{"formula": "RhZnGa", "sg": "C2/m", "xc": "r²SCAN", "formation energy from the elements [eV/atom]": -0.45}
{"formula": "SrReF6", "sg": "R-3", "xc": "r²SCAN", "formation energy from the elements [eV/atom]": -3.06}
{"formula": "Hf2ON2", "sg": "P2_1/c", "xc": "r²SCAN", "formation energy from the elements [eV/atom]": -2.38}
{"formula": "Zr4NbZn3", "sg": "P4/mmm", "xc": "r²SCAN", "formation energy from the elements [eV/atom]": -0.21}
{"formula": "Y4SiPTe2", "sg": "P2/m", "xc": "r2SCAN+rVV10", "formation energy from the elements [eV/atom]": -1.58}
{"formula": "Ag2Pt3Se8", "sg": "C2/m", "xc": "r²SCAN", "formation energy from the elements [eV/atom]": -0.26}
{"formula": "ScZrAs2", "sg": "R-3m", "xc": "r²SCAN", "formation energy from the elements [eV/atom]": -1.45}
{"formula": "ScZr2P3", "sg": "Pnma", "xc": "r²SCAN", "formation energy from the elements [eV/atom]": -1.59}
{"formula": "VOF3", "sg": "Pc", "xc": "r2SCAN+rVV10", "formation energy from the elements [eV/atom]": -2.87}
{"formula": "MnRhPdGe", "sg": "I-4m2", "xc": "r²SCAN", "formation energy from the elements [eV/atom]": -0.46}
{"formula": "Zr3Cu2Ga4", "sg": "C2/m", "xc": "r²SCAN", "formation energy from the elements [eV/atom]": -0.56}
{"formula": "Ca2PdRuO6", "sg": "C2/m", "xc": "r²SCAN", "formation energy from the elements [eV/atom]": -1.86}
{"formula": "RbAgMg2Br6", "sg": "C2/c", "xc": "r2SCAN+rVV10", "formation energy from the elements [eV/atom]": -1.42}
{"formula": "LaMgPdSi2", "sg": "I-4m2", "xc": "r²SCAN", "formation energy from the elements [eV/atom]": -0.80}
{"formula": "ScCoPtAl", "sg": "F-43m", "xc": "r²SCAN", "formation energy from the elements [eV/atom]": -0.90}
{"formula": "Ru3Ir", "sg": "Pmmn", "xc": "r²SCAN", "formation energy from the elements [eV/atom]": -0.06}
{"formula": "CaZnAs2", "sg": "P4/nmm", "xc": "r²SCAN", "formation energy from the elements [eV/atom]": -0.77}
{"formula": "La2Ag2In3", "sg": "Cmcm", "xc": "r²SCAN", "formation energy from the elements [eV/atom]": -0.47}
{"formula": "K2In2As3", "sg": "P2_1/c", "xc": "r2SCAN+rVV10", "formation energy from the elements [eV/atom]": -0.57}
{"formula": "Rb3Ag(SeO4)2", "sg": "P-3m1", "xc": "r²SCAN", "formation energy from the elements [eV/atom]": -1.28}
{"formula": "Co2N", "sg": "Cmmm", "xc": "r²SCAN", "formation energy from the elements [eV/atom]": 0.20}
{"formula": "C10H11NO2S", "sg": "P-1", "xc": "r2SCAN+rVV10", "formation energy from the elements [eV/atom]": -0.19}
{"formula": "Y2AgZn3Ga4", "sg": "P-4m2", "xc": "r²SCAN", "formation energy from the elements [eV/atom]": -0.47}
{"formula": "Sr2IrAu3Ge4", "sg": "P-4m2", "xc": "r²SCAN", "formation energy from the elements [eV/atom]": -0.49}